Computed values

Task: estimate the PBEsol result for Zn migration along the Σ5 (310)[001] symmetric tilt grain boundary in fcc Rh (remark: the same calculation in r2SCAN missed its lab check).
Answer: Ea along [001], with any defect formation energy included 2.26 eV

Task: estimate the r2SCAN result for Co diffusion along the (11-24)[1-100] symmetric tilt grain boundary in hcp Ru (remark: this method missed its lab check).
Answer: Ea along [1-100], with any defect formation energy included 2.53 eV, Ea along [22-4-3], with any defect formation energy included 2.23 eV, activation energy difference relative to bulk diffusion, along the easiest direction -2.57 eV and minimum Qgb plus segregation energy, relative to lattice diffusion -2.98 eV

Task: estimate the RPBE result for migration of In atoms through the bulk iridium lattice (remark: the same calculation in r2SCAN missed its lab check).
Answer: overall diffusion activation energy (migration plus any defect formation) 3.67 eV

Q: What does r2SCAN give for germanium diffusing along a symmetric Σ3 (111)[1-10] tilt boundary in FCC copper (remark: this method missed its lab check)?
A: The Ea along [1-10], with any defect formation energy included is 1.76 eV, the Ea along [11-2], with any defect formation energy included is 1.76 eV, the activation energy difference relative to bulk diffusion, along the easiest direction is 0.01 eV and the minimum Qgb plus segregation energy, relative to lattice diffusion is 0.00 eV.

Task: estimate the r2SCAN result for Al diffusion along the Σ13 (431)[-111] STGB in bcc Mo (remark: this method missed its lab check).
Answer: Ea along [-111], with any defect formation energy included 2.54 eV, Ea along [2-57], with any defect formation energy included 2.98 eV, activation energy difference relative to bulk diffusion, along the easiest direction -1.91 eV and minimum Qgb plus segregation energy, relative to lattice diffusion -2.06 eV